r2SCAN run on Ag4Hg2Sn2S5ClSe2 (space group P1, No. 1), close pair (remark: doubtful) finished: interaction energy of the pair (negative for attraction) = -1.245 eV